With r²SCAN+U+rVV10, we obtain for Co3ZrO5 in P21/c a V/N of 10.8 A^3/atom.
With r²SCAN+rVV10, we obtain for PtIn2Te5 in R3m a V/N of 30.1 A^3/atom.
Calculations on Be4NiO5 in Cmc21 with r²SCAN+U yield a V/N of 7.4 A^3/atom.
Calculations on Nb4Fe2Ge in P6/mmm with PBEsol yield a V/N of 14.8 A^3/atom.